Compound & Symmetry & Method & Result \\
\hline
trigonal potassium hexafluoropalladate(IV) (K$_2$PdF$_6$) & P$\bar{3}$m1 & r2SCAN+SOC & spin splitting ΔE$_{VB}$ 0.00 meV; k-linear spin-splitting coefficient of the valence band 0.00 eV Å; spin-orbit-induced spin splitting in the conduction band 0.00 meV; coefficient α of the linear-in-k spin splitting in the conduction band 0.00 eV Å \\
tetragonal NaSbBr$_2$Cl$_4$ & P4$_2$/m & r2SCAN+SOC & spin splitting ΔE$_{VB}$ 0.00 meV; k-linear spin-splitting coefficient of the valence band 0.00 eV Å; spin-orbit-induced spin splitting in the conduction band 0.00 meV; coefficient α of the linear-in-k spin splitting in the conduction band 0.00 eV Å \\
triclinic C$_{10}$H$_{16}$N$_2$O$_8$Pd & P1 & r2SCAN+SOC & spin splitting ΔE$_{VB}$ 16 meV; k-linear spin-splitting coefficient of the valence band 0.09 eV Å; spin-orbit-induced spin splitting in the conduction band 2 meV \\
orthorhombic Cs$_8$As$_2$Se & Immm & r2SCAN+SOC & spin splitting ΔE$_{VB}$ 0.00 meV; k-linear spin-splitting coefficient of the valence band 0.00 eV Å; spin-orbit-induced spin splitting in the conduction band 0.00 meV; coefficient α of the linear-in-k spin splitting in the conduction band 0.00 eV Å \\
rhombohedral rubidium potassium lithium bromide (Rb$_4$K$_3$LiBr$_8$) & R$\bar{3}$m & r2SCAN+SOC & spin splitting ΔE$_{VB}$ 0.00 meV; k-linear spin-splitting coefficient of the valence band 0.00 eV Å; spin-orbit-induced spin splitting in the conduction band 0.00 meV; coefficient α of the linear-in-k spin splitting in the conduction band 0.00 eV Å \\
monoclinic C$_5$H$_8$F$_4$N$_2$O & C2/c & r2SCAN+SOC & spin splitting ΔE$_{VB}$ 0.00 meV; k-linear spin-splitting coefficient of the valence band 0.00 eV Å; spin-orbit-induced spin splitting in the conduction band 0.00 meV; coefficient α of the linear-in-k spin splitting in the conduction band 0.00 eV Å \\
trigonal Ac$_2$HgO$_2$S$_2$ & P$\bar{3}$m1 & r2SCAN+SOC & spin splitting ΔE$_{VB}$ 0.00 meV; k-linear spin-splitting coefficient of the valence band 0.00 eV Å; spin-orbit-induced spin splitting in the conduction band 0.00 meV; coefficient α of the linear-in-k spin splitting in the conduction band 0.00 eV Å \\
C28H36S2 & P-1 & r2SCAN+SOC & spin splitting ΔE$_{VB}$ 0.00 meV; k-linear spin-splitting coefficient of the valence band 0.00 eV Å; spin-orbit-induced spin splitting in the conduction band 0.00 meV; coefficient α of the linear-in-k spin splitting in the conduction band 0.00 eV Å \\
LaAg(SO4)2 & P-1 & r2SCAN+SOC & spin splitting ΔE$_{VB}$ 0.00 meV; k-linear spin-splitting coefficient of the valence band 0.00 eV Å; spin-orbit-induced spin splitting in the conduction band 0.00 meV; coefficient α of the linear-in-k spin splitting in the conduction band 0.00 eV Å \\
monoclinic cerium bromide (CeBr$_8$) & C2/c & r2SCAN+SOC & spin splitting ΔE$_{VB}$ 0.00 meV; k-linear spin-splitting coefficient of the valence band 0.00 eV Å; spin-orbit-induced spin splitting in the conduction band 0.00 meV; coefficient α of the linear-in-k spin splitting in the conduction band 0.00 eV Å \\
monoclinic Pa$_2$N$_3$H & C2/m & r2SCAN+SOC & spin splitting ΔE$_{VB}$ 0.00 meV; k-linear spin-splitting coefficient of the valence band 0.00 eV Å; spin-orbit-induced spin splitting in the conduction band 0.00 meV; coefficient α of the linear-in-k spin splitting in the conduction band 0.00 eV Å \\
cubic barium palladium thorium oxide (Ba$_2$PdThO$_6$) & Fm$\bar{3}$m & r2SCAN+SOC & spin splitting ΔE$_{VB}$ 0.00 meV; k-linear spin-splitting coefficient of the valence band 0.00 eV Å; spin-orbit-induced spin splitting in the conduction band 0.00 meV; coefficient α of the linear-in-k spin splitting in the conduction band 0.00 eV Å \\
monoclinic rubidium lead vanadium oxide (RbPbVO$_5$) & C2/c & r2SCAN+SOC & spin splitting ΔE$_{VB}$ 0.00 meV; k-linear spin-splitting coefficient of the valence band 0.00 eV Å; spin-orbit-induced spin splitting in the conduction band 0.00 meV; coefficient α of the linear-in-k spin splitting in the conduction band 0.00 eV Å \\
monoclinic Zn$_2$O(SO$_4$) & C2/m & r2SCAN+SOC & spin splitting ΔE$_{VB}$ 0.00 meV; k-linear spin-splitting coefficient of the valence band 0.00 eV Å; spin-orbit-induced spin splitting in the conduction band 0.00 meV; coefficient α of the linear-in-k spin splitting in the conduction band 0.00 eV Å \\
triclinic C$_8$H$_{34}$Al$_2$N$_6$O$_{16}$P$_4$ & P$\bar{1}$ & r2SCAN+SOC & spin splitting ΔE$_{VB}$ 0.00 meV; k-linear spin-splitting coefficient of the valence band 0.00 eV Å; spin-orbit-induced spin splitting in the conduction band 0.00 meV; coefficient α of the linear-in-k spin splitting in the conduction band 0.00 eV Å \\
rhombohedral scandium indium selenide (ScInSe$_2$) & R$\bar{3}$m & r2SCAN+SOC & spin splitting ΔE$_{VB}$ 0.00 meV; k-linear spin-splitting coefficient of the valence band 0.00 eV Å; spin-orbit-induced spin splitting in the conduction band 0.00 meV; coefficient α of the linear-in-k spin splitting in the conduction band 0.00 eV Å \\